Simulation summary

[OFR2] Heusler Rh2MnSn (Fm-3m) (remark: in its own antiferromagnetic order): magnetic moment per atom = 0.00 Bohr magnetons per atom [measured: saturation moment per atom = 0.775 μB (L21, spontaneous magnetisation at 4.2 or 5 K)]
[rVV10] C15 Co₂Zr: magnetic moment per atom = 0.11 Bohr magnetons per atom
[vdW-DF3-opt2] spinel cadmium chromium selenide: magnetic moment per atom = 0.86 Bohr magnetons per atom [measured: saturation moment per atom = 0.86 μB (spinel, 4.2 K)]
[vdW-DF3-opt2] BaMnF₄ (barium manganese fluoride) (No. 36) (remark: in its own antiferromagnetic order): magnetic moment per atom = 0.00 Bohr magnetons per atom
[AM05] cubic cobalt(II,III) oxide (remark: in its own antiferromagnetic order): magnetic moment per atom = 0.00 Bohr magnetons per atom
[PBE] CsCl-type CoHf: magnetic moment per atom = 0.46 Bohr magnetons per atom
[B3LYP] cubic nickel chromite (remark: in its own antiferromagnetic order): magnetic moment per atom = 0.00 Bohr magnetons per atom [measured: saturation moment per atom = 0.0471 μB (spinel, 4 K)]
[LAK] MnPb₂O₄ (No. 114) (remark: in its own antiferromagnetic order): magnetic moment per atom = 0.00 Bohr magnetons per atom